Within r2SCAN+rVV10, RbGe3As3 in Pnma is found to have a V/N of 26.1 Å³ per atom.
Within r2SCAN, Y2IrGa3 in P63/mmc, hexagonal is found to have a V/N of 19.8 Å³ per atom.